First-principles data

Q: What does DFT (PBEsol) give for randomly placed Si vacancies in VSi2 in P6222 (12.2 per 100 lattice sites, or 18% of the Si sites, begun with parallel moments) (remark: the lattice partly rebuilt itself on relaxing; a cell changed shape, which a film might not allow)?
A: The typical distance from V to the nearest V is 2.91 Å, the typical distance from V to the nearest Si is 2.43 Å and the typical distance from Si to the nearest Si is 2.44 Å.